compound  symmetry  method  lightness (L*)  a*  colour coordinate b*  C*
La2Mg5Ag5  Pmmm  DFT (r2SCAN)  85  0.00  13  13
DyCuSb2  P4/nmm  DFT (r2SCAN)  75  1  1  1
LaPt3Au2  P6/mmm  DFT (r2SCAN)  81  1  6  6
AlB2-type LuB2  -  DFT (r2SCAN)  66  -2  6  6
La6CoIn2  C2/m  DFT (r2SCAN)  79  -1  4  4
Ho7Au2Te2  C2/m  DFT (r2SCAN)  72  2  11  11
ScNiPdAl  F-43m  DFT (r2SCAN)  69  8  -4  9
Pt5Ge  C2/m  DFT (r2SCAN)  84  0.00  6  6
Fe2CoGe  P4/mmm  DFT (r2SCAN)  80  1  6  6
Ni4AlSi3  R3  DFT (r2SCAN)  79  -2  1  2
Ti3Pd4P4  Pm  DFT (r2SCAN)  77  0.00  3  3
HfCoNiZn  F-43m  DFT (r2SCAN)  78  -4  11  11
BaSrPd2Ga2  P-3m1  DFT (r2SCAN)  83  -5  11  12
CaAuBi  P63mc  r2SCAN+rVV10  77  1  -5  5
MgCo4Zn8  I4/mmm  DFT (r2SCAN)  77  2  0.00  2
Ta6Mo5Zn  Immm  DFT (r2SCAN)  80  0.00  4  4
Zr2TaC2  C2/c  DFT (r2SCAN)  73  2  4  4
ThAs  Pm-3m  DFT (r2SCAN)  71  -3  -7  8
HfAgAuIn  F-43m  DFT (r2SCAN)  78  -3  2  4
La3ScSb2  Immm  r2SCAN+rVV10  68  -1  -1  1
La8P3Te4S  R-3m  r2SCAN+rVV10  54  -9  -7  11
SrCu4Ag  Cmmm  DFT (r2SCAN)  83  4  7  8
ZrZnAl4  Cmmm  DFT (r2SCAN)  85  0.00  -2  2
La3Ni3Ga  Cmcm  DFT (r2SCAN)  80  1  0.00  1